* (0001) surface of β-Si3N4 bearing 6.0 NH2 and 6.0 NH per square nanometer, band of the antisymmetric C-H stretch of CH3 bonded to N (the higher in wavenumber of 2 such; 3 modes per cell) at the reacting site after the step N-H* + Hf(NMe2)4 → N-Hf(NMe2)3* + HNMe2, cell area 1.5 nm²: DFT-PBEsol (remark: not checked against measurements; the product may have lower forms) IR intensity per cell from the dynamic dipole normal to the surface 4.9 km/mol
* SiO2 (amorphous, surface OH: 4.1 nm⁻²), band of the O-H stretch of hydrogen-bonded OH bonded to Si (one mode per cell) at the reacting site before the step O-H* + O-Hf(NEtMe)3* → (O)2Hf(NEtMe)2* + HNEtMe (earlier: Hf(NEtMe)4 binds at O-H and loses NEtMe as HNEtMe), cell area 1.5 nm²: DFT-PBEsol (remark: not checked against measurements; one small patch, and a learned potential made the glass; rough, from few k-points) sum of the two in-plane components of the infrared intensity per cell 1700 km/mol
* otherwise H-saturated Ge(110) surface, band of the twist of SiH2 bonded to C and Ge (mixed with the rock of CH3 bonded to Si; one mode per cell) at the reacting site after the step SiH3CH3(g) → SiH2CH3* + H* (at two bonded surface atoms (bare Ge and bare Ge)), cell area 1.4 nm²: r2SCAN+rVV10 (remark: not checked against measurements; this method's intensities are noisy on Si and Ge, and weak ones by twofold or more; the product may have lower forms) IR intensity per cell from the dynamic dipole normal to the surface 0.8 km/mol
* adsorbate-free Ru(0001), band of the C-H stretch of CH3 bonded to N (the 4th highest in wavenumber of 5 such; 2 modes per cell) at the reacting site after the step Hf(NMe2)4 → Hf(NMe2)3* + NMe2*, cell area 1.0 nm²: DFT-PBEsol (remark: not checked against measurements; the product may have lower forms) IR intensity per cell from the dynamic dipole normal to the surface 2.6 km/mol
* hydroxyl-terminated α-Al2O3(0001) (15.3 μ-OH/nm²), band of the O-H stretch of hydrogen-bonded OH bonded to two Al (mixed with the O-H stretch of weakly hydrogen-bonded OH bonded to two Al; the highest in wavenumber of 3 such; one mode per cell) at the reacting site after the step O-H* + SiMe3Cl → O-SiMe3* + HCl, cell area 1.4 nm²: DFT-PBEsol (remark: not checked against measurements; the product may have lower forms; rough, from few k-points) sum of the two in-plane components of the infrared intensity per cell 110 km/mol
* clean Si(001)-2×1, band of the antisymmetric Ge-H stretch of GeH3 bonded to Si (2 modes per cell) at the reacting site after the step GeH4(g) → GeH3* + H* (at the two atoms of one dimer (bare Si and bare Si)), 2.4 nm² cell: rev-vdW-DF2 (remark: not checked against measurements; the product may have lower forms) IR intensity per cell from the dynamic dipole normal to the surface 19 km/mol
* bare (-111) surface of monoclinic HfO2, band of the rock of CH3 bonded to Si (the highest in wavenumber of 3 such; 3 modes per cell) at the reacting site after the step SiMe3(NMe2) → SiMe3* + NMe2*, cell area 1.3 nm²: rev-vdW-DF2 (remark: not checked against measurements; the product may have lower forms) IR intensity per cell from the dynamic dipole normal to the surface 17 km/mol
* AlN(10-10) surface with each top-layer Al capped by one NH2 and each top-layer N by one H, band of the bend of NH bonded to Al and Hf (mixed with the symmetric N-C stretch of CH3 bonded to N; the higher in wavenumber of 2 such; one mode per cell) at the reacting site after the step N-H* + Hf(NMe2)4 → N-Hf(NMe2)3* + HNMe2, cell area 0.9 nm²: rev-vdW-DF2 (remark: not checked against measurements; the product may have lower forms) IR intensity per cell from the dynamic dipole normal to the surface 19 km/mol